Compound & Symmetry & Theory & Calculated band-gap energy [eV] \\
\hline
MgSnAsP & #24 & GW (G₀W₀@r2SCAN) & 1.89 \\